compound; symmetry; system; functional; remark; result
wurtzite Al0.67Sc0.33N doped with Ge (12.5% of cation sites), charge-compensated by cation vacancies (4.17% of cation sites); -; fully relaxed, single Al24Sc16Ge6N48 SQS; r2SCAN+rVV10; -; "mean basal-plane Born effective charge of Al (⊥ c) 2.67 e; mean Z*_33 of Al (3 ∥ c) 2.73 e; mean basal-plane Born effective charge of Sc (⊥ c) 3.03 e; mean Z*_33 of Sc (3 ∥ c) 3.32 e; mean basal-plane Born effective charge of Ge (⊥ c) 3.22 e; mean Z*_33 of Ge (3 ∥ c) 3.46 e"
formation of MoH(OH)Cl4 from MoCl4 and H2O by gas-phase oxidative addition; -; -; ωB97X-D3(BJ); -; "ΔS‡(298 K, 1 bar) relative to separated reactants on the singlet surface -153.2 J/(mol K); zero-point energy correction to the activation enthalpy from separated reactants (singlet pathway) 1.1 kJ/mol"
a-Si3N4 slab terminated by NH2 (4.3 nm⁻²) and NH (4.3 nm⁻²); -; "reaction N-H* + MoO2Cl2 → N-MoO2Cl* + HCl at a full inhibitor layer of phenol (bound by phenol → C6H5O* + H*; 1.7 per nm²), less one molecule per cell,, cell footprint 1.16 nm²"; r2SCAN+rVV10; "one patch of a glass that a learned potential made; the slab has a lower form"; "d(Mo–N) of the reacting pair at the TS 2.15 Å; d(N–H) of the reacting pair at the TS 1.06 Å; d(Mo–Cl) of the reacting pair at the TS 3.19 Å; d(H–Cl) of the reacting pair at the TS 1.99 Å"
NaSi6; Cmcm; r2SCAN-optimized geometry with lattice parameters a < b < c; DFT-PBEsol; -; v_F (Fermi-surface average) 7.25 ×10⁵ m/s
aqueous-phase [WO2(C6H4NO2)(OH)(H2O)]; -; "distorted octahedral, singlet, ligand bound by 1 carboxyl O and 1 ring N; ligand, in any protonation state: picolinate"; B3LYP-D4/C-PCM with no outer waters; -; "O-H bond distance (most positive H) 0.971 Å; zero-point energy correction 362.1 kJ/mol; CN of W 6"
VO3; C2/m; -; optB88-vdW//rev-vdW-DF2; "has imaginary modes; open d shells are described poorly without a U; only collinear orders in a small cell were searched"; "total magnetic moment per formula unit 0.49 Bohr magnetons; largest atomic magnetic moment 0.97 Bohr magnetons"
MoNF on β-Mo2N(001) with both Mo and N atoms in the terminating layer; -; -; rev-vdW-DF2; -; "shortest adsorbate-surface Mo-Mo bond length 2.49 Å; nearest-neighbour N_ads–Mo_surf distance 2.08 Å; intra-adsorbate Mo–F bond length 1.89 Å; intra-adsorbate Mo–N bond length 1.83 Å"
In-Ga-Zn oxide (amorphous, 1:3:6 metal atomic ratio); -; "O atom (neighbours Ga at 1.85 Å (which has 3 O), Zn at 1.99 Å (4 O), In at 2.17 Å (5 O); 2.41 Å from the defect) at an O vacancy (charge 0; the missing O was bonded to 1 In, 2 Ga and 1 Zn; nearest metals Ga at 1.7 Å, Ga at 1.7 Å, Zn at 1.8 Å, In at 2.7 Å and Ga at 3.2 Å), 1 eV broadening applied, energy calibrant: measured ZnO peak"; LAK with a full core hole on r2SCAN geometries; "not checked against measurements; a learned potential made the glass"; "O K-edge XANES peak height (absolute cross section, peak 1 of 3) 0.79 Mb; peak absorption cross section at the oxygen K edge (2nd peak out of 3) 0.96 Mb; σ_peak (O K-edge XAS, peak 3 of 3) 0.50 Mb"
RuAl thermal ALD (Ru(acac)3/purge/AlH(CH3)2/purge) on the Al-terminated (100) surface of RuAl; -; doses: 10 Pa for 2 s then 100 Pa for 10 s, with 5 s purges, acac: acetylacetonate; a mean-field microkinetic model on optB88-vdW//rev-vdW-DF2 (worse than guessing on published processes); "this model missed its lab check; the model has no sink for the precursor's carbon, so any that stays limits growth; saturation is unsure, as dense layers rebuild the surface; the cycles deposit an excess of the co-reactant's metal, off the film's composition, with solid Al2O3 favoured; the co-reactant alone keeps depositing its own metal"; "net Al growth per cycle at 400 °C 200 atoms/nm²; net Ru growth per cycle at 400 °C 1.4 atoms/nm²"
an isolated pair of neutral As and Cs atoms; -; lowest electronic state found, relative to the separate atoms; scalar-relativistic Hartree-Fock; not checked against measurements; "interaction energy ΔE_int at 2.2 Å 3.902 eV; interaction energy ΔE_int at 2.4 Å 2.415 eV; interaction energy ΔE_int at 2.6 Å 1.090 eV; interaction energy ΔE_int at 2.8 Å 0.361 eV"
Co(CH3C(O)CHC(CH2)O)(acac)2 adsorbed on Al/Co-terminated CoAl(110); -; acac: acetylacetonate; rev-vdW-DF2; "this method missed its lab check; close to its periodic image, so may depend on the cell's size"; formation energy ΔE_f with respect to solid cobalt and gaseous CH4, H2O and H2 13.17 eV
single Mo adatom on Si-substituted Ta(110) (Si in 1/4 of the top layer); -; -; transition-state theory on RPBE with r2SCAN+rVV10's prefactor; "not checked against measurements; the added element's arrangement is assumed"; "adatom hop rate per path along the easy diffusion direction at 25 °C 1.9e-14 s⁻¹; adatom hop rate per path along the easy diffusion direction at 100 °C 4e-09 s⁻¹; adatom hop rate per path along the easy diffusion direction at 250 °C 0.0047 s⁻¹; adatom hop rate per path along the easy diffusion direction at 400 °C 11 s⁻¹"